Relaxed structures from a DFT study of In on Si's site near the interface of amorphous SiO2 on amorphous InGaZnO4

They can include metastable forms and reference structures, such as a clean host or a free molecule. Learned potentials proposed many of the starting structures, and made any amorphous part.

A periodic cell (Ga20In21O150Si34Zn20, charge +2, net moment 1 μB), relaxed in r2SCAN:
245
Lattice="11 0 0 0 11 0 0 0 26.3236" pbc="T T T"
O 7.15 1.677 0.122
O 6.612 4.327 0.084
O 4.671 2.51 0.187
O 7.739 9.733 0.18
Si 9.414 9.849 0.163
Zn 9.174 1.984 0.507
O 1.448 7.583 0.452
O 9.913 0.288 0.58
In 5.024 5.604 0.57
Zn 0.338 5.833 0.617
Ga 6.499 0.077 0.652
O 1.991 2.561 1.097
O 9.423 5.84 1.142
O 6.549 7.083 1.154
O 9.91 8.736 1.245
O 9.069 3.049 2.138
Ga 0.62 8.467 2.073
In 8.43 7.274 2.151
O 0.897 4.849 2.327
In 1.838 1.037 2.37
Zn 2.643 3.917 2.37
O 6.2 10.881 2.415
O 4.217 5.196 2.475
Ga 10.588 3.623 2.928
O 2.271 8.208 2.953
O 0.731 10.286 2.994
O 6.009 2.832 3.114
Zn 5.031 9.459 3.119
O 3.482 10.767 3.089
O 10.601 7.339 3.243
Zn 7.844 2.406 3.437
O 0.438 2.103 3.538
Zn 3.51 6.849 3.546
O 3.14 2.472 3.622
Ga 5.58 4.53 3.666
O 7.984 8.519 3.781
In 4.936 1.222 3.886
O 7.063 5.626 3.883
Zn 7.422 10.335 3.995
Zn 0.605 5.912 4.14
Ga 2.232 9.729 4.063
O 4.997 7.91 4.187
O 8.539 0.827 4.384
O 10.22 4.471 4.593
In 10.659 0.598 4.723
O 2.382 6.027 4.899
In 9.773 8.205 4.94
O 5.713 10.54 4.945
Zn 6.713 7.334 4.967
O 1.835 0.484 5.359
Ga 2.598 2.158 5.36
O 4.807 4.576 5.362
In 8.301 4.919 5.496
O 7.278 3.085 5.583
O 2.722 8.966 5.669
O 10.767 9.779 5.728
O 4.375 1.882 5.947
O 8.507 6.931 5.993
Zn 4.802 9.133 6.024
O 0.162 6.955 6.094
Ga 3.22 4.987 6.251
O 10.224 1.82 6.42
O 1.893 3.558 6.366
Zn 10.876 3.653 6.367
In 8.099 1.349 6.521
Ga 1.884 7.5 6.476
Ga 5.632 3.432 6.669
O 6.147 7.911 6.937
O 8.231 10.33 7.027
In 2.018 10.447 7.24
O 9.458 4.74 7.341
O 3.058 6.4 7.404
O 6.631 4.863 7.591
Ga 10.007 6.598 7.559
Zn 10.082 9.79 7.602
O 4.22 10.124 7.646
Ga 4.534 0.934 7.692
O 6.211 1.721 7.655
Ga 7.513 8.819 7.808
O 4.065 3.905 7.862
O 2.744 1.293 8.103
O 1.542 8.579 8.103
Zn 5.65 6.567 8.344
O 9.215 8.132 8.299
Ga 2.411 3.064 8.411
Zn 10.449 1.656 8.474
O 8.545 2.206 8.533
O 0.338 10.95 8.461
Ga 7.976 4.029 8.623
O 0.582 3.248 8.807
O 0.383 6.132 8.781
In 2.293 6.983 9.369
Ga 6.768 1.486 9.497
O 4.358 7.656 9.471
O 6.884 9.309 9.486
O 4.989 0.754 9.739
Ga 10.787 4.669 9.7
Zn 4.829 4.126 9.799
In 4.767 9.63 9.785
O 6.618 3.334 9.931
O 8.949 4.931 9.938
Zn 0.913 9.681 9.999
O 3.133 3.062 10.206
O 6.317 6.189 10.363
O 3.51 5.575 10.535
O 2.824 10.156 10.741
O 10.303 10.43 10.829
O 7.663 0.769 10.934
In 8.384 9.658 10.885
In 3.117 1.163 10.966
O 1.385 8.043 11.043
Ga 7.951 5.942 11.179
O 0.556 5.031 11.34
Ga 4.792 6.777 11.268
O 9.819 2.612 11.405
Zn 2.38 4.302 11.499
O 8.981 7.398 11.624
Ga 10.586 0.973 11.83
In 7.801 2.766 11.815
O 1.285 1.67 11.965
O 4.796 8.568 11.983
In 0.162 6.972 12.343
O 5.747 2.624 12.383
Zn 10.613 3.918 12.65
O 7.638 4.751 12.556
In 2.708 8.999 12.706
O 7.589 9.536 12.802
O 3.627 1.186 13.035
O 4.598 5.796 13.019
O 2.217 6.938 13.342
O 9.939 0.132 13.398
O 2.487 4.234 13.428
Si 5.127 1.584 13.508
Zn 8.539 7.966 13.543
Ga 5.78 9.25 13.492
O 5.958 0.204 13.637
Zn 7.936 0.289 13.647
O 10.271 5.588 13.666
O 10.427 8.472 13.67
O 1.385 10.244 13.735
Si 3.145 5.695 13.846
In 6.008 4.362 13.864
In 1.908 2.096 13.98
O 8.232 2.188 13.983
Si 10.852 9.965 14.136
O 10.87 2.748 14.156
O 6.661 7.797 14.349
O 4.097 9.306 14.449
O 5.142 2.641 14.723
Si 9.466 2.626 14.979
Si 9.786 5.538 15.213
O 3.481 5.737 15.423
O 8.682 6.741 15.409
O 9.094 4.112 15.521
O 6.394 5.376 15.536
Si 7.03 6.818 15.608
O 10.387 10.111 15.694
O 2.216 2.146 15.94
Si 4.064 9.77 16.026
O 9.702 1.623 16.215
O 0.046 5.75 16.184
O 5.41 10.637 16.244
O 2.783 10.637 16.458
O 7.919 10.799 16.507
Si 9.52 0.077 16.659
O 4.469 3.809 16.941
Si 3.656 5.183 16.941
O 6.65 7.528 17.002
O 4.174 8.502 17.008
Si 2.531 1.117 17.116
Si 6.522 0.256 17.222
O 6.35 1.863 17.318
O 2.178 5 17.569
Si 0.645 5.481 17.652
Si 5.239 7.585 17.803
Si 5.027 2.639 17.879
O 4.503 6.164 17.918
O 3.843 1.535 17.997
O 1.305 1.05 18.16
O 9.973 10.843 18.18
O 10.786 4.385 18.462
O 0.535 6.879 18.453
O 6.392 10.67 18.731
Si 0.015 0.731 19.051
O 5.647 8.194 19.25
O 5.446 3.297 19.303
O 10.215 2.059 19.491
O 2.501 8.169 19.617
Si 10.56 3.584 19.839
Si 5.737 9.707 19.833
Si 1.119 7.346 19.863
O 4.213 10.088 20.28
O 0.455 10.955 20.38
O 3.307 4.217 20.523
Si 4.897 4.029 20.617
O 0.076 8.34 20.6
O 9.328 4.25 20.677
O 0.868 3.582 20.799
Si 3.254 8.908 20.843
O 5.507 5.522 20.865
O 1.45 6.112 20.857
O 6.599 9.761 21.205
Si 1.962 4.645 21.289
Si 0.532 9.7 21.36
O 4.155 7.809 21.626
O 2.093 9.497 21.821
O 5.258 3.104 21.894
Si 5.197 6.642 21.988
Si 8.944 3.963 22.215
O 7.874 2.756 22.293
O 6.627 7.294 22.395
O 10.543 9.963 22.604
Si 6.525 10.256 22.73
O 6.173 0.814 22.787
Si 6.384 2.408 22.796
O 2.283 4.688 22.901
O 10.289 3.67 23.029
O 8.238 5.239 22.962
O 9.179 7.736 22.991
Si 7.902 6.789 23.229
O 4.599 5.929 23.326
O 7.947 9.98 23.441
O 3.33 0.185 23.463
Si 9.413 9.265 23.493
O 5.369 9.54 23.727
Si 3.149 5.561 23.962
O 6.16 2.925 24.304
O 2.34 6.901 24.383
O 3.771 0.909 24.647
Si 10.729 3.655 24.594
Si 4.169 10.235 24.702
O 0.971 2.681 24.76
O 7.504 6.827 24.831
O 9.884 9.32 25.028
O 10.834 5.18 25.19
O 2.894 9.345 25.191
O 9.31 3.204 25.365
O 3.481 4.748 25.356
In 2.813 2.733 25.561
Si 2.664 7.809 25.689
In 8.526 5.128 25.804
In 6.259 8.286 25.817
Si 6.11 2.832 25.91
O 5.141 10.172 26.086
O 4.194 7.395 26.199

A periodic cell (Ga20In21O150Si34Zn20, charge +1), relaxed in r2SCAN:
245
Lattice="11 0 0 0 11 0 0 0 26.3236" pbc="T T T"
O 7.181 1.645 0.099
O 4.708 2.369 0.134
O 6.584 4.281 0.111
Si 9.359 9.825 0.149
O 7.68 9.726 0.16
Zn 9.191 1.976 0.435
O 1.414 7.616 0.421
O 9.892 0.267 0.508
In 5.013 5.577 0.552
Zn 0.27 5.889 0.619
Ga 6.448 0.086 0.653
O 1.998 2.599 1.138
O 6.54 7.081 1.079
O 9.375 5.823 1.232
O 9.859 8.752 1.274
O 9.093 3.015 2.099
In 8.372 7.306 2.149
Ga 0.61 8.494 2.057
O 0.88 4.882 2.312
In 1.857 1.064 2.385
Zn 2.631 3.952 2.391
O 6.207 10.906 2.43
O 4.217 5.207 2.477
Ga 10.585 3.637 2.903
O 2.278 8.233 2.923
O 0.732 10.309 2.982
O 6.014 2.846 3.114
Zn 5.028 9.482 3.115
O 3.486 10.787 3.103
O 10.622 7.374 3.248
Zn 7.848 2.396 3.38
O 0.445 2.131 3.549
Zn 3.504 6.869 3.528
O 3.148 2.5 3.642
Ga 5.574 4.541 3.668
O 7.966 8.532 3.794
In 4.94 1.242 3.898
O 7.05 5.648 3.88
Zn 7.417 10.351 4.008
Zn 0.6 5.927 4.125
Ga 2.228 9.737 4.052
O 4.992 7.928 4.178
O 8.539 0.844 4.377
O 10.208 4.484 4.573
In 10.66 0.613 4.712
O 2.38 6.037 4.884
In 9.769 8.213 4.936
Zn 6.7 7.344 4.979
O 5.712 10.554 4.958
O 1.833 0.493 5.354
Ga 2.598 2.167 5.374
O 4.805 4.591 5.366
In 8.295 4.928 5.488
O 7.267 3.101 5.589
O 2.712 8.972 5.66
O 10.757 9.793 5.721
O 4.378 1.896 5.951
O 8.504 6.939 5.99
Zn 4.794 9.143 6.021
O 0.158 6.963 6.093
Ga 3.213 4.998 6.243
Zn 10.873 3.665 6.341
O 10.23 1.831 6.411
O 1.888 3.575 6.366
In 8.101 1.367 6.514
Ga 1.877 7.511 6.475
Ga 5.63 3.447 6.676
O 6.141 7.919 6.936
O 8.224 10.343 7.024
In 2.01 10.457 7.235
O 9.464 4.75 7.33
O 3.046 6.407 7.398
O 6.211 1.722 7.65
O 6.637 4.884 7.584
Ga 10.007 6.604 7.558
Zn 10.076 9.806 7.596
O 4.21 10.127 7.643
Ga 4.532 0.938 7.693
Ga 7.511 8.827 7.804
O 4.066 3.917 7.869
O 2.737 1.309 8.068
O 1.544 8.587 8.102
O 9.216 8.143 8.29
Ga 2.416 3.071 8.421
Zn 5.662 6.568 8.355
Zn 10.453 1.67 8.468
O 8.553 2.22 8.513
O 0.334 10.959 8.46
Ga 7.978 4.037 8.618
O 0.589 3.254 8.819
O 0.382 6.142 8.783
In 2.297 6.986 9.369
Ga 6.762 1.494 9.486
O 4.362 7.652 9.47
O 6.882 9.293 9.486
O 4.98 0.755 9.725
Ga 10.787 4.677 9.701
Zn 4.835 4.119 9.823
In 4.765 9.629 9.784
O 6.627 3.343 9.907
O 8.951 4.939 9.931
Zn 0.922 9.693 10.005
O 3.138 3.056 10.212
O 6.317 6.182 10.373
O 3.505 5.574 10.543
O 2.829 10.167 10.745
O 10.319 10.434 10.844
O 7.674 0.757 10.889
In 8.387 9.68 10.876
In 3.147 1.172 11.014
O 1.389 8.043 11.041
Ga 7.947 5.916 11.199
O 0.553 5.026 11.345
Ga 4.795 6.768 11.281
O 9.799 2.603 11.418
Zn 2.375 4.295 11.506
O 8.987 7.371 11.629
Ga 10.599 0.981 11.847
In 7.77 2.736 11.824
O 1.295 1.689 11.986
O 4.8 8.568 11.979
O 5.727 2.571 12.316
In 0.163 6.968 12.341
O 7.626 4.724 12.57
Zn 10.591 3.914 12.651
In 2.717 8.996 12.706
O 7.603 9.539 12.792
O 4.607 5.791 13.024
O 3.626 1.176 13.074
O 2.224 6.938 13.339
O 9.941 0.129 13.406
O 2.495 4.239 13.437
Si 5.143 1.603 13.515
Zn 8.537 7.96 13.528
Ga 5.789 9.264 13.483
O 5.965 0.201 13.631
Zn 7.937 0.281 13.685
O 10.28 5.584 13.677
O 10.425 8.464 13.666
O 1.387 10.228 13.728
Si 3.156 5.7 13.849
In 5.988 4.298 13.895
In 1.933 2.121 14.017
O 8.239 2.183 14.003
Si 10.855 9.956 14.13
O 10.877 2.749 14.158
O 6.664 7.805 14.337
O 4.107 9.299 14.449
O 5.147 2.601 14.758
Si 9.479 2.625 14.989
Si 9.787 5.543 15.221
O 3.481 5.75 15.428
O 8.677 6.74 15.407
O 9.113 4.11 15.541
O 6.388 5.383 15.528
Si 7.022 6.822 15.595
O 10.397 10.097 15.69
O 2.123 2.153 15.996
Si 4.073 9.774 16.022
O 9.723 1.616 16.222
O 0.04 5.784 16.198
O 5.431 10.615 16.259
O 2.8 10.659 16.431
O 7.931 10.798 16.498
Si 9.533 0.068 16.652
Si 3.661 5.196 16.945
O 4.461 3.821 16.952
O 6.641 7.546 16.984
O 4.157 8.51 17.014
Si 2.53 1.116 17.134
Si 6.538 0.251 17.229
O 6.367 1.856 17.318
O 2.181 5.028 17.572
Si 0.645 5.489 17.659
Si 5.238 7.599 17.798
Si 5.043 2.643 17.862
O 4.51 6.177 17.92
O 3.858 1.541 17.987
O 1.35 0.97 18.227
O 9.984 10.812 18.168
O 10.797 4.362 18.438
O 0.524 6.863 18.502
O 6.427 10.668 18.744
Si 0.014 0.689 19.061
O 5.654 8.202 19.244
O 5.492 3.3 19.282
O 10.22 2.035 19.455
O 2.499 8.179 19.633
Si 10.564 3.557 19.811
Si 5.747 9.71 19.841
Si 1.148 7.314 19.902
O 4.216 10.107 20.249
O 0.366 10.914 20.413
O 3.317 4.1 20.479
Si 4.915 4.008 20.598
O 9.331 4.222 20.638
O 0.112 8.282 20.682
O 0.864 3.547 20.78
O 5.434 5.536 20.848
Si 3.256 8.945 20.844
O 1.532 6.062 20.852
O 6.567 9.732 21.236
Si 1.998 4.57 21.265
Si 0.536 9.675 21.402
O 4.148 7.848 21.636
O 2.113 9.56 21.821
O 5.324 3.107 21.874
Si 5.165 6.656 21.981
Si 8.939 3.961 22.181
O 7.929 2.705 22.276
O 6.6 7.298 22.375
O 10.572 9.908 22.668
O 6.22 0.791 22.759
Si 6.43 2.382 22.781
Si 6.523 10.223 22.77
O 2.347 4.577 22.866
O 8.152 5.22 22.851
O 10.287 3.767 23.023
O 9.16 7.689 22.965
Si 7.87 6.757 23.195
O 4.58 5.948 23.325
O 7.968 9.952 23.435
Si 9.409 9.201 23.505
O 5.416 9.524 23.84
O 3.923 0.646 23.895
Si 3.171 5.447 23.961
O 6.225 2.924 24.282
O 2.256 6.693 24.44
Si 10.663 3.787 24.606
O 7.464 6.792 24.794
Si 4.104 10.278 24.798
O 0.943 2.915 24.863
O 2.948 9.142 24.93
O 2.921 0.593 25.07
O 9.838 9.211 25.053
O 10.649 5.328 25.188
O 3.581 4.63 25.325
O 9.259 3.264 25.352
In 2.811 2.64 25.587
Si 2.636 7.724 25.632
In 6.189 8.293 25.734
Si 6.126 2.788 25.882
In 8.46 5.17 25.868
O 4.149 7.339 26.204
O 5.03 10.185 26.186

A periodic cell (Ga20In21O150Si34Zn20, charge +1), relaxed in r2SCAN:
245
Lattice="11 0 0 0 11 0 0 0 26.3236" pbc="T T T"
O 7.18 1.693 0.182
O 7.746 9.72 0.245
Si 9.418 9.846 0.178
Zn 9.21 1.984 0.449
O 1.495 7.494 0.454
Ga 6.492 0.078 0.647
O 9.923 0.279 0.612
In 5.125 5.508 0.627
Zn 0.406 5.739 0.564
O 4.945 3.075 0.907
O 2.107 2.416 0.958
O 9.492 5.832 1.075
O 6.59 7.04 1.223
O 9.963 8.709 1.21
Ga 0.671 8.41 2.041
O 9.147 3.045 2.095
In 8.505 7.231 2.143
Zn 2.768 3.805 2.194
In 1.883 0.975 2.318
O 0.998 4.768 2.268
O 6.216 10.879 2.418
O 4.273 5.178 2.527
Ga 10.674 3.582 2.899
O 2.312 8.154 2.946
O 0.776 10.232 2.967
Zn 5.08 9.433 3.142
O 3.524 10.719 3.091
O 10.646 7.283 3.217
O 6.109 2.802 3.263
Zn 7.936 2.352 3.363
O 0.49 2.044 3.489
O 3.186 2.428 3.573
Zn 3.564 6.811 3.55
Ga 5.627 4.506 3.718
O 8.045 8.5 3.762
In 4.974 1.188 3.904
O 7.118 5.601 3.883
Ga 2.267 9.683 4.046
Zn 7.469 10.312 3.987
Zn 0.687 5.865 4.094
O 5.044 7.882 4.204
O 8.582 0.812 4.375
O 10.3 4.435 4.563
In 10.704 0.578 4.717
O 2.421 6.022 4.919
In 9.829 8.168 4.92
Zn 6.766 7.312 4.969
O 5.767 10.505 4.951
O 1.864 0.467 5.346
Ga 2.629 2.144 5.318
O 4.845 4.57 5.399
In 8.38 4.89 5.463
O 7.329 3.101 5.678
O 2.754 8.944 5.661
O 10.796 9.755 5.713
O 4.393 1.862 5.941
O 8.547 6.904 5.969
Zn 4.837 9.108 6.034
O 0.194 6.931 6.089
O 1.927 3.535 6.342
Ga 3.248 4.963 6.271
O 10.262 1.804 6.406
Zn 10.92 3.636 6.382
In 8.132 1.34 6.526
Ga 1.918 7.474 6.469
Ga 5.677 3.436 6.708
O 6.183 7.894 6.943
O 8.261 10.322 7.026
In 2.043 10.431 7.228
O 9.495 4.728 7.332
O 3.079 6.378 7.419
O 6.638 4.88 7.636
Ga 10.035 6.584 7.553
Zn 10.112 9.767 7.588
O 4.241 10.108 7.643
Ga 4.547 0.922 7.689
O 6.227 1.696 7.663
Ga 7.536 8.815 7.812
O 4.084 3.879 7.875
O 2.758 1.274 8.1
O 1.564 8.563 8.088
O 9.238 8.117 8.284
Ga 2.435 3.039 8.422
Zn 5.674 6.562 8.37
O 0.359 10.934 8.448
Zn 10.47 1.639 8.472
O 8.576 2.199 8.527
Ga 7.995 4.018 8.622
O 0.601 3.242 8.794
O 0.402 6.121 8.784
In 2.306 6.98 9.374
Ga 6.775 1.47 9.505
O 4.37 7.649 9.48
O 6.899 9.293 9.486
O 4.994 0.739 9.743
Ga 10.796 4.66 9.7
Zn 4.85 4.112 9.83
In 4.777 9.621 9.796
O 6.642 3.322 9.917
O 8.96 4.938 9.931
Zn 0.931 9.694 10.004
O 3.144 3.052 10.216
O 6.314 6.175 10.39
O 3.513 5.568 10.546
O 2.829 10.16 10.752
O 10.318 10.438 10.824
O 7.683 0.749 10.923
In 8.398 9.659 10.887
In 3.151 1.165 11.008
O 1.382 8.042 11.038
Ga 7.95 5.916 11.198
O 0.555 5.022 11.344
Ga 4.793 6.766 11.295
O 9.796 2.613 11.409
Zn 2.379 4.294 11.503
O 8.98 7.38 11.625
Ga 10.587 0.984 11.83
In 7.765 2.753 11.825
O 1.288 1.68 11.969
O 4.787 8.567 11.989
O 5.718 2.587 12.327
In 0.152 6.972 12.336
Zn 10.588 3.918 12.649
O 7.62 4.736 12.578
In 2.698 9.003 12.712
O 7.585 9.526 12.791
O 4.59 5.794 13.039
O 3.617 1.185 13.071
O 2.205 6.942 13.341
O 9.924 0.132 13.385
O 2.475 4.241 13.434
Si 5.131 1.613 13.521
Zn 8.516 7.956 13.539
Ga 5.767 9.273 13.49
O 5.952 0.206 13.616
Zn 7.92 0.293 13.621
O 10.252 5.591 13.661
O 10.406 8.467 13.663
O 1.362 10.233 13.742
In 5.976 4.301 13.9
Si 3.133 5.7 13.853
In 1.913 2.118 13.995
O 8.222 2.188 13.992
Si 10.826 9.962 14.129
O 10.859 2.748 14.154
O 6.629 7.818 14.353
O 4.076 9.32 14.45
O 5.14 2.603 14.77
Si 9.458 2.628 14.98
Si 9.757 5.552 15.204
O 3.438 5.748 15.436
O 8.642 6.745 15.395
O 9.094 4.116 15.529
O 6.357 5.388 15.537
Si 6.987 6.828 15.603
O 10.333 10.103 15.682
O 2.141 2.184 15.965
Si 4.036 9.805 16.02
O 9.686 1.621 16.217
O 0.011 5.815 16.174
O 5.38 10.673 16.238
O 2.75 10.673 16.439
O 7.883 10.815 16.54
Si 9.486 0.077 16.658
O 4.412 3.836 16.991
Si 3.605 5.208 16.959
O 6.61 7.544 17
O 4.142 8.546 17.017
Si 2.494 1.145 17.117
Si 6.479 0.28 17.236
O 6.324 1.886 17.358
O 2.12 5.055 17.584
Si 0.586 5.532 17.648
Si 5.2 7.611 17.802
Si 4.988 2.654 17.898
O 4.452 6.2 17.922
O 3.81 1.544 18
O 1.28 1.064 18.176
O 9.961 10.83 18.171
O 10.703 4.419 18.412
O 0.459 6.916 18.476
O 6.318 10.677 18.737
Si 10.974 0.751 19.04
O 5.402 3.286 19.342
O 5.6 8.199 19.259
O 10.137 2.077 19.433
O 2.428 8.191 19.665
Si 10.479 3.604 19.781
Si 5.686 9.708 19.848
Si 1.039 7.377 19.893
O 4.168 10.077 20.329
O 0.407 0.003 20.387
O 3.24 4.289 20.446
Si 4.822 4.066 20.614
O 9.255 4.281 20.625
O 0.009 8.386 20.631
O 0.805 3.583 20.712
O 5.456 5.551 20.849
O 1.338 6.122 20.873
Si 3.185 8.921 20.899
Si 1.885 4.646 21.232
O 6.573 9.755 21.202
Si 0.465 9.755 21.38
O 4.05 7.784 21.671
O 5.109 3.187 21.946
O 2.023 9.547 21.859
Si 5.108 6.624 22.011
Si 8.87 4.024 22.169
O 7.731 2.895 22.271
O 6.517 7.302 22.444
O 6.125 0.888 22.64
O 10.438 10.058 22.589
Si 6.42 10.325 22.7
Si 6.267 2.473 22.801
O 2.201 4.586 22.834
O 10.219 3.658 22.946
O 9.078 7.848 22.931
O 8.263 5.332 22.954
Si 7.845 6.863 23.221
O 4.532 5.824 23.303
Si 9.306 9.362 23.481
O 7.824 10.057 23.48
O 5.195 9.664 23.605
Si 3.114 5.343 23.948
O 6.073 2.87 24.347
O 3.529 0.658 24.448
Si 10.662 3.564 24.508
O 2.329 6.675 24.454
O 0.807 2.495 24.675
O 7.524 6.895 24.838
Si 4.126 10.24 24.752
O 9.819 9.369 25.004
O 10.847 5.076 25.138
O 2.945 9.172 25.123
O 3.443 4.395 25.227
In 2.711 2.361 25.289
O 9.239 3.165 25.276
In 8.613 5.16 25.706
Si 2.71 7.663 25.673
In 6.273 8.241 25.909
Si 6.133 2.843 25.964
O 5.172 10.094 26.078
O 6.735 4.379 26.245
O 4.238 7.234 26.193
O 4.647 1.932 26.282

A periodic cell (Ga20In21O150Si34Zn20, net moment 1 μB), relaxed in r2SCAN:
245
Lattice="11 0 0 0 11 0 0 0 26.3236" pbc="T T T"
O 6.549 4.335 0.093
Si 9.381 9.922 0.165
O 7.093 1.654 0.306
O 7.705 9.748 0.313
O 4.645 2.542 0.381
O 9.925 0.374 0.457
O 1.385 7.57 0.486
Zn 9.091 2.016 0.579
In 4.968 5.666 0.556
Ga 6.389 0.027 0.716
Zn 0.184 5.954 0.745
O 6.43 7.207 0.911
O 2.805 10.811 0.893
O 1.938 2.811 1.033
O 9.267 6.005 1.202
O 9.946 8.865 1.274
In 8.235 7.596 1.875
Ga 0.738 8.613 2.039
In 1.829 1.097 2.239
O 8.989 3.14 2.152
Zn 4.076 9.742 2.19
Zn 2.571 4.132 2.409
O 0.776 4.898 2.355
O 5.817 10.735 2.416
O 4.176 5.327 2.482
O 2.597 8.53 2.798
Ga 10.522 3.639 2.959
O 0.682 10.321 3.025
O 5.907 2.834 3.098
O 10.93 7.476 3.264
O 0.376 2.079 3.442
Zn 7.75 2.435 3.408
O 3.343 0.041 3.508
O 3.036 2.642 3.548
Ga 5.452 4.524 3.669
Zn 3.605 7.102 3.741
O 7.976 8.538 3.671
Zn 7.146 10.24 3.841
O 6.909 5.617 3.905
In 4.946 1.249 4.023
O 8.412 0.757 4.164
Zn 0.595 5.903 4.178
Ga 2.09 9.888 4.205
O 5.041 8.19 4.365
In 10.488 0.604 4.636
O 10.17 4.486 4.609
O 2.392 6.082 4.849
In 9.746 8.156 4.81
Zn 6.67 7.352 4.937
Ga 2.418 2.179 5.234
O 6.051 10.926 5.299
O 4.686 4.552 5.372
In 8.208 4.91 5.448
O 1.58 0.549 5.459
O 7.159 3.087 5.543
O 2.5 8.99 5.71
O 10.486 9.806 5.7
O 4.141 1.88 5.938
O 8.444 6.935 5.881
Zn 4.922 9.287 5.975
O 0.091 6.942 6.094
Ga 3.097 4.983 6.24
In 7.786 1.184 6.326
O 9.955 1.809 6.316
O 1.758 3.564 6.32
Zn 10.733 3.596 6.391
Ga 1.771 7.529 6.548
Ga 5.532 3.481 6.689
O 6.135 7.944 7.024
O 9.338 4.756 7.32
In 1.922 10.469 7.291
O 2.908 6.375 7.416
O 8.112 10.466 7.441
Ga 9.935 6.576 7.542
O 6.042 1.819 7.613
O 6.532 4.888 7.597
Zn 9.978 9.799 7.589
O 4.153 10.127 7.574
Ga 4.422 0.949 7.671
O 3.929 3.908 7.862
Ga 7.464 8.812 7.928
O 2.661 1.257 8.214
O 1.471 8.589 8.188
O 9.172 8.1 8.28
Zn 10.235 1.607 8.359
Ga 2.293 3.039 8.397
Zn 5.641 6.58 8.382
O 8.392 2.214 8.471
O 0.223 10.96 8.468
Ga 7.879 4.024 8.607
O 0.449 3.207 8.739
O 0.307 6.105 8.785
Ga 6.733 1.496 9.409
In 2.233 6.931 9.4
O 4.295 7.61 9.481
O 6.813 9.125 9.641
O 4.962 0.703 9.689
Ga 10.711 4.63 9.686
In 4.715 9.592 9.748
Zn 4.74 4.081 9.801
O 6.531 3.328 9.918
O 8.881 4.877 9.938
Zn 0.847 9.631 9.998
O 3.035 3.038 10.2
O 6.285 6.152 10.407
O 3.455 5.539 10.576
O 2.784 10.113 10.718
O 7.606 0.744 10.844
In 3.075 1.127 10.94
In 8.316 9.728 10.924
O 10.28 10.37 10.898
O 1.35 7.993 11.076
Ga 7.908 5.854 11.227
O 0.492 4.969 11.333
Ga 4.76 6.726 11.293
O 9.75 2.539 11.447
Zn 2.316 4.252 11.525
O 8.982 7.269 11.692
In 7.721 2.667 11.814
Ga 10.565 0.929 11.878
O 1.256 1.64 11.986
O 4.761 8.519 11.991
O 5.696 2.533 12.343
In 0.126 6.911 12.362
O 7.615 4.646 12.592
Zn 10.544 3.864 12.654
In 2.694 8.942 12.69
O 7.604 9.516 12.864
O 3.587 1.107 13.015
O 4.581 5.729 13.044
O 2.204 6.881 13.363
O 9.922 0.083 13.457
Si 5.086 1.535 13.502
O 2.464 4.179 13.452
Zn 8.531 7.913 13.539
Ga 5.773 9.2 13.477
O 5.928 0.149 13.628
O 10.342 5.516 13.74
O 10.423 8.417 13.71
O 1.386 10.189 13.715
Zn 7.903 0.223 13.874
In 5.944 4.211 13.885
Si 3.131 5.638 13.864
In 1.921 2.05 14.012
O 8.22 2.14 14.059
Si 10.864 9.912 14.144
O 10.867 2.702 14.157
O 6.638 7.709 14.311
O 4.101 9.215 14.456
O 5.044 2.523 14.756
Si 9.483 2.589 15.007
Si 9.805 5.497 15.265
O 3.456 5.664 15.449
O 8.67 6.678 15.395
O 6.393 5.281 15.515
O 9.135 4.065 15.589
Si 7.013 6.726 15.562
O 10.483 10.072 15.729
O 2.06 2.031 16.008
Si 4.092 9.691 16.02
O 5.454 10.539 16.226
O 9.772 1.601 16.253
O 0.009 5.765 16.301
O 7.972 10.8 16.315
O 2.812 10.562 16.43
Si 9.574 0.048 16.633
O 4.479 3.751 16.991
Si 3.652 5.111 16.963
O 6.648 7.442 16.957
O 4.198 8.451 17.035
Si 6.592 0.185 17.143
Si 2.511 1.004 17.139
O 6.364 1.777 17.298
O 2.172 4.883 17.59
Si 0.667 5.444 17.732
Si 5.268 7.517 17.802
Si 5.038 2.542 17.872
O 4.487 6.118 17.925
O 3.844 1.451 17.974
O 9.914 10.792 18.179
O 1.357 0.793 18.26
O 0.714 6.839 18.547
O 10.763 4.401 18.576
O 6.65 10.533 18.618
Si 0.002 0.587 19.092
O 5.774 8.112 19.225
O 5.492 3.149 19.316
O 10.305 1.986 19.483
O 2.728 8.18 19.607
Si 5.995 9.632 19.781
Si 10.563 3.508 19.901
Si 1.43 7.255 19.915
O 4.487 10.118 20.173
O 0.27 10.77 20.444
O 3.32 3.685 20.635
Si 4.919 3.851 20.64
O 9.321 4.045 20.802
O 5.189 5.45 20.764
O 1.906 5.965 20.772
O 0.418 8.153 20.798
Si 3.494 9.001 20.785
O 0.839 3.566 20.884
O 6.888 9.697 21.112
Si 2.089 4.455 21.314
Si 0.759 9.61 21.438
O 4.335 7.91 21.634
O 2.36 9.711 21.69
O 5.51 3.128 21.948
Si 5.202 6.588 21.913
O 6.751 6.945 22.139
Si 9.059 3.858 22.385
O 8 2.674 22.629
O 6.243 0.705 22.706
Si 6.909 10.227 22.657
O 0.004 9.719 22.845
Si 6.462 2.277 22.919
O 2.352 4.557 22.934
O 9.114 7.843 22.933
O 8.492 5.231 23.044
O 8.481 10.414 23.046
O 10.432 3.574 23.192
Si 7.955 6.754 23.172
O 4.578 5.987 23.301
Si 9.582 9.313 23.46
O 6.214 9.213 23.676
Si 3.165 5.53 23.959
O 6.05 2.699 24.427
O 2.234 6.793 24.377
O 3.289 0.831 24.718
O 7.469 6.78 24.738
Si 10.648 3.734 24.797
O 2.665 9.289 25.12
O 9.75 9.273 25.058
O 0.874 2.77 25.214
O 3.546 4.709 25.325
O 10.73 5.273 25.301
In 2.945 2.668 25.491
O 9.197 3.291 25.464
In 6.11 8.358 25.503
Si 2.54 7.77 25.642
Si 3.409 10.609 25.713
In 8.415 5.226 25.853
Si 6.064 2.802 26.04
O 4.07 7.409 26.138
O 5.009 10.184 26.093
